First-principles data

Compound, Symmetry, Method, Result
RbYbHfF7, Cmcm, r²SCAN, nearest neighbours (Hf–F) 2.02 Å; nearest neighbours (Yb–F) 2.27 Å; nearest neighbours (Rb–F) 2.95 Å
InSc2Sb, I-4m2, r²SCAN, nearest neighbours (Sc–In) 2.98 Å; nearest neighbours (Sc–Sb) 2.98 Å
BiCu3O2(SeO3)2I, Pmmn, r²SCAN+rVV10, nearest neighbours (Se–O) 1.69 Å; nearest neighbours (Cu–O) 1.94 Å; nearest neighbours (Bi–O) 2.27 Å; nearest neighbours (Cu–I) 3.14 Å
Ir9Ta2Sc, P4/mmm, r²SCAN, nearest neighbours (Ta–Ir) 2.70 Å; nearest neighbours (Ir–Ir) 2.74 Å; nearest neighbours (Sc–Ir) 2.76 Å
SnTl2As2O6, P-3m1, r²SCAN+rVV10, nearest neighbours (As–O) 1.77 Å; nearest neighbours (Sn–O) 2.08 Å; nearest neighbours (Tl–As) 3.04 Å
Cs3KPu2Br9, P-1, r²SCAN+U, nearest neighbours (Pu–Br) 2.88 Å; nearest neighbours (K–Br) 3.10 Å; nearest neighbours (Cs–Br) 3.77 Å
CuSc8C4, I4/m, r²SCAN, nearest neighbours (Sc–C) 2.25 Å; nearest neighbours (Sc–Cu) 3.16 Å
CaSr12Ba5, Cmmm, r²SCAN, nearest neighbours (Sr–Sr) 4.13 Å; nearest neighbours (Sr–Ca) 4.19 Å; nearest neighbours (Ba–Sr) 4.20 Å